Computed values

We ran HSE06 on Rb4RuO4 [C2/m] and found that its minimum distance from Ru to its nearest neighbors is 1.880 Å and its maximum first-shell bond length around ruthenium is 1.880 Å.